First-principles data

Within transition-state theory on rev-vdW-DF2//r²SCAN+rVV10, the reaction O-[C5H13O2Si]* + MoO2Cl2 → O-MoO2Cl* + [C5H13O2Si]Cl at a full inhibitor layer of trimethoxy(propyl)silane (bound by Si(nPr)(OMe)3 + H* → SiC5H13O2* + CH4O; 0.7 per nm²) on methylated amorphous SiO2 (a model of SiOCH), with 2.8 Si-CH3 and 1.4 OH per nm² (1.45 nm² cell, gas at 10 Pa) (remark: not checked against measurements; one patch of a glass that a learned potential made; the slab may have a lower form; with estimated vibrations) is found to have a lg(r_net / s⁻¹) per site, competing pathways excluded, T = 250 °C of -10.5, a lg(r_net / s⁻¹) per site, competing pathways excluded, T = 400 °C of -8.2 and a lg(r_net / s⁻¹) per site, competing pathways excluded, T = 550 °C of -6.7.
the aqueous cleavage of the Ge-Ge bond of Ge(GeH3)3-GeH3 (a cluster model of germanium) by water (3 further explicit waters, in pure water, direct path with no adduct) was studied in PBE0-D3(BJ)/SMD//B3LYP-D4 (remark: this method missed its lab check; the change with temperature is unreliable; rough, as its top isn't a saddle; ωB97M-V's barriers for Ge and SiGe are far above those from measured etch rates), where its log10 of the pseudo-first-order Eyring rate constant per bond in s⁻¹ at 80 °C in pure water equals -16.1 and its log10 of the pseudo-first-order Eyring rate constant per bond in s⁻¹ at 160 °C in pure water equals -12.0.
A Ga atom (bonded to 5 O; 3.96 Å from the defect) at an O vacancy (charge 0; the missing O was bonded to 1 In, 1 Ga and 1 Zn; nearest metals Ga at 1.5 Å, In at 1.9 Å, Zn at 3.0 Å, Zn at 3.4 Å and Zn at 3.7 Å) in low-density amorphous InGaZnO4 (5.24 g/cm³) was studied in HSE06 on r²SCAN geometries (remark: such values missed their lab check; a learned potential made the glass), where its ⁷¹Ga C_Q equals -21.7 MHz.
The reaction O-H* + Si(nPr)(OMe)3 → O-Si(nPr)(OMe)2* + MeOH (Si(nPr)(OMe)3 = trimethoxy(propyl)silane) on a-Ta2O5 (4.7 OH/nm²) (10 Pa gas pressure, 1.27 nm² cell) was studied in transition-state theory on HSE06-D3(BJ)//r²SCAN+rVV10 (remark: not checked against measurements; one patch of a glass that a learned potential made; other bonds change too; the slab has a lower form), where its Arrhenius activation energy for desorption of the gaseous product at 250 °C equals 0.68 eV and its log10 of the first-order rate constant for desorption of the gaseous product in s⁻¹ at 250 °C equals 9.6.
Within r²SCAN-D4//ωB97X-D3(BJ), vapor-phase Ba(OH)2 splitting into neutral Ba(OH) and OH fragments (remark: not checked against measurements) is found to have a D_0 of 4.43 eV.
Within DFT-r2SCAN, an O atom (bonded to 2 Ga and 1 Zn; 2.99 Å from the defect) at interstitial H (charge -1; as H on metal; nearest metals Zn at 1.7 Å, Zn at 1.7 Å, In at 2.5 Å, Ga at 3.0 Å and Zn at 3.2 Å) in amorphous oxide with a metal composition of In:Ga:Zn = 2:1:1 (remark: not checked against measurements; a learned potential made the glass; usually not the lowest form at this charge; without the cell's charged background, about 0.2 eV higher per unit of positive charge; with the core hole its sign may differ) is found to have an O 1s binding energy shift without final-state effects, relative to the O average in the defect-free film of 0.27 eV and an initial-state contribution to the O 1s binding energy shift, referenced to the same atom with no defect present of -0.24 eV.
Within r²SCAN+rVV10, the etch step (*N)2(*NH)TiF + HF(g) → (*N)2TiF2···*NH2 (HF adding across the Ti-N back bond (to *NH); Ti in place of the reacting Si atom) on β-Si3N4(0001) (NH2: 6.0 nm⁻², NH: 6.0 nm⁻²) (simulation cell of 1.50 nm²) (remark: so low a frequency is only rough) is found to have a lower-bound value of the transition structure's imaginary frequency of 95 cm⁻¹.
MoO2(acac)2 adsorbed on Mo(321) (acac: acetylacetonate) was studied in RPBE//rev-vdW-DF2 (remark: the same calculation in rev-vdW-DF2 missed its lab check on binding energies; some starts fell apart, so it may be short-lived), where its G_ads (harmonic), 10 Pa, 200 °C equals -1.67 eV, its G_ads (harmonic), 10 Pa, 300 °C equals -1.31 eV and its G_ads (harmonic), 10 Pa, 400 °C equals -0.96 eV.
Within transition-state theory on optB88-vdW//r²SCAN+rVV10, the reaction Hf(MeCp)2Me(OMe) → C14H19HfO* + H* (by C-H scission; Hf(MeCp)2Me(OMe) = methoxo(methyl)bis(methylcyclopentadienyl)hafnium) at a full inhibitor layer of butylphosphonic acid (bound by BuPO3H2 → PC4H10O3* + ½ H2; 5.7 per nm²) on clean Ru(0001) (10 Pa gas pressure, 1.57 nm² cell) (remark: not checked against measurements; a surface atom is drawn up, over an unknown barrier; from a constrained structure, not a true saddle; the final products' energy is unknown; the reference layer relaxed to a lower form; with estimated vibrations) is found to have a lg(r_net / s⁻¹) per site, competing pathways excluded, T = 150 °C of -84.6, a lg(r_net / s⁻¹) per site, competing pathways excluded, T = 250 °C of -69.3 and a lg(r_net / s⁻¹) per site, competing pathways excluded, T = 350 °C of -58.9.
Ti(cyclo[CCHCHCHCH]) adsorbed on Si-terminated C54-TiSi2(111) precovered with 2.2 Ti(Cp) per nm² (1.82 nm² cell) was studied in optB88-vdW//rev-vdW-DF2 (remark: the same calculation in rev-vdW-DF2 missed its lab check on clean surfaces; the clean surface's cell may differ in width), where its ΔΔE_ads vs. clean surface (positive = weaker binding) equals 0.74 eV.
Within DFT-r2SCAN, an O atom (bonded to 2 In and 2 Zn; 2.61 Å from the defect) at interstitial H (charge -1; as H on metal; nearest metals In at 1.8 Å, Zn at 1.9 Å, In at 2.7 Å, Zn at 2.8 Å and Zn at 3.6 Å) in amorphous In-Ga-Zn oxide (In:Ga:Zn = 5:1:3) (remark: not checked against measurements; a learned potential made the glass; usually not the lowest form at this charge; without the cell's charged background, about 0.2 eV higher per unit of positive charge; with the core hole its sign may differ) is found to have an O 1s binding energy shift without final-state effects, relative to the O average in the defect-free film of -0.26 eV and an initial-state contribution to the O 1s binding energy shift, referenced to the same atom with no defect present of -0.60 eV.
Within r²SCAN-D4//ωB97X-D3(BJ), the gas-phase dissociative ionization e⁻ + EtCHO → CH2CH2CHO + H⁺ + 2 e⁻ (parent molecule: propanal) is found to have a 0 K thermochemical threshold energy of 17.68 eV.
Within ωB97M-V//ωB97X-D3(BJ), gaseous CH2=C=O (name: ketene) is found to have an energy change on structural relaxation of the cation after vertical ionization of -0.18 eV.
gaseous WF5(OSiMe3) (name: pentafluoro(trimethylsiloxo)tungsten) was studied in binary-encounter-Bethe (BEB) theory on Hartree-Fock orbitals with an ωB97M-V threshold (remark: not checked against measurements; Hartree-Fock's electronic state may differ from DFT's), where its total EI cross section (100 eV) equals 19.3 Å², its total EI cross section (200 eV) equals 16.7 Å², its total EI cross section (500 eV) equals 10.6 Å² and its total EI cross section (1000 eV) equals 6.63 Å².
Ru on Nb's site in B-Nb2O5 (C2/c) (with the pure elements as reservoirs) was studied in DFT-HSE06 (remark: a hybrid suits this metal reservoir poorly; not checked against measurements), where its formation energy E_f of the defect with charge -1 for a Fermi level at the top of the valence band equals 9.43 eV, its formation energy E_f of the defect with charge -2 for a Fermi level at the top of the valence band equals 12.37 eV and its formation energy E_f of the defect with charge -3 for a Fermi level at the top of the valence band equals 15.99 eV.
Within r²SCAN ΔSCF on r²SCAN+rVV10 geometries, a surface Hf atom (bonded to 6 O, and to O of the adsorbate; 1.9 Å below the adsorbate-free surface's top heavy atom) beside the adsorbed product of the step O-Hf(NEt2)3* + H2O → O-Hf(NEt2)2(OH)* + HNEt2 (earlier: Hf(NEt2)4 binds at O-H and loses NEt2 as HNEt2) on hydroxylated m-HfO2(-111) with terminal and bridging OH coverages of 2.3 and 2.3 nm⁻² (adsorbate coverage of 0.76 per nm²) (remark: its lab check passed, but had no case like this; the product may have lower forms; less sure for a transition metal in a compound) is found to have a Hf 4f7/2 core-level shift with respect to the substrate line of -0.02 eV, an initial-state contribution to the substrate-referenced hafnium 4f7/2 binding-energy shift of -0.08 eV and a final-state term of ΔE_B(Hf 4f7/2) relative to the substrate peak of 0.06 eV.
gaseous cyclo[C(CH3)CH2CH2CH2CH2CH] was studied in PBE0-D3(BJ), where its μ_D equals 0.29 D, its E_HOMO equals -6.56 eV, its calculated HOMO–LUMO separation equals 6.40 eV, its zero-point energy equals 457.6 kJ mol⁻¹ and its standard entropy S° at 298 K equals 345 J/(mol K).
wurtzite GaN with Lu on 33.3% of the cation sites ((0001) film at -1% biaxial strain, one quasi-random Ga32Lu16N48 cell) was studied in r²SCAN+rVV10 (remark: not checked against measurements), where its thickness coupling coefficient kt² equals 7.3 %.
SiHF(SiH3)2 + H2O2 → H2O + SiF(OH)(SiH3)2 (in water) (undissociated solutes at 1 mol L⁻¹ in pure water, no explicit solvent molecules) was studied in r²SCAN-D4/SMD//B3LYP-D4 (remark: checked against only a few measurements), where its free-energy change ΔG from reactants to products at 25 °C equals -428.9 kJ mol⁻¹.
An O atom (bonded to 1 In, 1 Ga and 1 Zn; 2.98 Å from the defect) at an O vacancy holding one H (charge +1; as H on metal; the missing O was bonded to 1 In and 2 Ga; nearest metals Ga at 1.8 Å, In at 2.2 Å, Ga at 2.9 Å, Ga at 3.4 Å and Ga at 3.6 Å) in amorphous In-Ga-Zn oxide (In:Ga:Zn = 2:3:1) was studied in HSE06 on r²SCAN geometries (remark: such values missed their lab check; a learned potential made the glass; includes a lasting rearrangement of the glass), where its nuclear quadrupole coupling constant C_Q of ¹⁷O equals 4.36 MHz.
Within B2GP-PLYP-D3(BJ)//ωB97X-D3(BJ), the gas-phase dissociative ionization e⁻ + SiFBr2I → SiFBrI + Br⁺ + 2 e⁻ (remark: not checked against measurements) is found to have a 0 K thermochemical threshold energy of 15.48 eV.
Within HSE06 ΔSCF on r²SCAN+rVV10 geometries, a Cl atom (bonded to Ga) of intact adsorbed GaCl3 on bare Si(100) in the p(2×2) buckled-dimer reconstruction (adsorbate coverage of 0.85 per nm²) (remark: its lab check passed, but had no case like this; partly dissociated, with a bond stretched by over 18%; at best metastable, as a reacted form is lower) is found to have a Cl 2p3/2 core-electron binding energy (CEBE) from the adsorbate-free substrate's vacuum level on a scale anchored to one measured line of 204.11 eV.
Within r²SCAN on HSE06 geometries, a H(i)-H(i) pair in wurtzite aluminum nitride (P6_3mc, No. 186) (charge -1, spin 1/2, about C3v symmetry, nucleus: H with 3 Al at 2.00 to 2.01 Å, 3 N at 2.14 Å and 1 H at 2.22 Å, part of the defect and with the most spin) (remark: this charge is never the stable one) is found to have an isotropic hyperfine constant a of the ¹H nucleus of 1082 MHz, an electron–nuclear dipolar coupling A_dip of ¹H (A∥ = A_iso + 2A_dip) of 1.65 MHz and a net spin within the atom's Voronoi cell of 0.489 electrons.
a substitutional nitrogen impurity (N_O) in an amorphous oxide of In and Zn in the atomic ratio 1:3 (O site, d(O–Zn) = 1.95, 1.99, 2.04 Å and d(O–In) = 2.08 Å in the defect-free cell) was studied in DFT-HSE06 (remark: a learned potential made the glass; not checked against measurements, and a related check on crystals missed; the RPA puts such levels lower in energy; one site in one model; may include the glass's own relaxation), where its (1+/1−) transition level below the conduction band equals 0.51 eV.